Calculated properties

| compound | symmetry | case | functional | result |
|---|---|---|---|---|
| platinum (Pt) | Fm-3m | P_Pt at the (111) intrinsic stacking fault | r2SCAN | Bader charge of P (on the site nearest the fault plane) 0.43 e; relaxation volume (far from the fault) 1.4 Å³ |
| zinc-blende GaP | F-43m | Si on Ga's site next to interstitial H, charge 0 | r2SCAN | Bader charge of P (mean over 3 atoms 2.3 Å from the defect's centre) -1.00 e; Bader charge of Ga (mean over 3 atoms 2.9 Å from the defect's centre) 0.82 e; Bader charge of P (one atom 3.4 Å from the defect's centre) -0.83 e; Bader charge of P (mean over 3 atoms 3.5 Å from the defect's centre) -0.79 e; Bader charge of Ga (mean over 4 atoms 4.1 Å from the defect's centre) 0.80 e; Bader charge of P (mean over 3 atoms 5.2 Å from the defect's centre) -0.80 e |